DFT results

Q: What does mBEEF give for HfSnS4 [No. 82]?
A: The calculated minimum direct band gap is 2.050 eV.

Q: What does rMGGAC give for Ruddlesden-Popper Ba2ZrO4 [I4/mmm]?
A: The calculated minimum direct band gap is 3.877 eV.

Task: estimate the revTPSS result for Al3B2P3As2 [No. 160].
Answer: calculated minimum direct band gap 0.661 eV

Q: What does vdW-DF2 give for RbLiBr2 [No. 71]?
A: The calculated minimum direct band gap is 3.881 eV.